- Al on Hf's site in a stack of monoclinic HfO2(010) between TiN(001) electrodes with 7.5 more O per nm², 3.4 Å from the electrode's outer plane at interface 1, in the monoclinic HfO2, at a site bonded to 7 O, 9.4×10¹³ per cm²: LAK (remark: one site in one model; the defect moves or rebonds away from this site; includes a wider rearrangement of the stack; another form of the defect shifts it differently; only its sign was checked against measurements) change in electron barrier height, ΔΦB,n (positive = higher EWF) 0.08 eV